DFT results

tetragonal AgCu2TaS4 (#111), at T = 300 K; DFT-r2SCAN; cutoff frequency for 50% of the phonon heat transport: 25 1/cm; cutoff frequency for 90% of the phonon heat transport: 68 1/cm
monoclinic ScGa3N4 (#8), at T = 600 K; DFT-r2SCAN; median phonon mean free path for heat conduction: 60 nm; median group velocity of heat-carrying phonons: 3.5 km s⁻¹; median phonon scattering time for heat-carrying modes: 16 ps
orthorhombic HfZrGa (#69); DFT-r2SCAN; computed band gap E_g: 0.00 eV
orthorhombic CaAgVO4 (#62), hole transport; HSE06+SOC; thermoelectric power at 600 K and a carrier density of 1e+18 cm⁻³: 777 uV/K; thermoelectric power at 600 K and a carrier density of 1e+19 cm⁻³: 579 uV/K; thermoelectric power at 600 K and a carrier density of 1e+20 cm⁻³: 382 uV/K; thermoelectric power at 600 K and a carrier density of 1e+21 cm⁻³: 189 uV/K
LaPdAg (Pnma); DFT-r2SCAN; energy of the highest-frequency phonon mode: 18 meV
hexagonal NdCdGa (#189), electron carriers; r2SCAN+SOC (remark: The undoped crystal's own electrons and holes change the coefficient by 10 μV/K or more up to 10²¹ per cm³ at 300 K, up to 10²¹ at 600 K and up to 10²¹ at 900 K, and the second set's often at heavier doping and lower temperature too. Those values hang on the overlap, and on giving electrons and holes the same relaxation time. r2SCAN can close a real gap. In the DFT code and without spin-orbit coupling, HSE06 gives these bands no gap); thermoelectric power at room temperature and a carrier density of 1e+18 cm⁻³: -22 uV/K; thermoelectric power at room temperature and a carrier density of 1e+19 cm⁻³: -22 uV/K; thermoelectric power at room temperature and a carrier density of 1e+20 cm⁻³: -20 uV/K; thermoelectric power at room temperature and a carrier density of 1e+21 cm⁻³: -18 uV/K
hexagonal strontium fluoroapatite (#176); DFT-r2SCAN; 298 K rms displacement ⟨u_c²⟩^(1/2) of strontium atoms: 0.080 Å; u_rms of Sr perpendicular to c at 298 K: 0.091 Å; 298 K rms displacement ⟨u_c²⟩^(1/2) of phosphorus atoms: 0.072 Å; u_rms of P perpendicular to c at 298 K: 0.073 Å; 298 K rms displacement ⟨u_c²⟩^(1/2) of oxygen atoms: 0.103 Å; u_rms of O perpendicular to c at 298 K: 0.108 Å
monoclinic SrBi2O4 (#12), hole transport; HSE06+SOC; thermoelectric power at 900 K and a carrier density of 1e+18 cm⁻³: 789 uV/K; thermoelectric power at 900 K and a carrier density of 1e+19 cm⁻³: 590 uV/K; thermoelectric power at 900 K and a carrier density of 1e+20 cm⁻³: 392 uV/K; thermoelectric power at 900 K and a carrier density of 1e+21 cm⁻³: 194 uV/K